DFT results

Task: estimate the PBEsol result for a (0 0 1)-oriented Al$_2$SiO$_5$ surface [Cmcm] (9.1 Å thick film).
Answer: E$_{vac}$ − E$_{VBM}$ 8.0 eV

Task: estimate the PBEsol result for chalcopyrite CuInSe2 [I-42d].
Answer: unit-cell edge length a 5.762 Å and c-axis length 11.60 Å
In the lab, CuInSe2 (I-42d) shows a = 5.789, c = 11.612 Å (chalcopyrite, 298 K).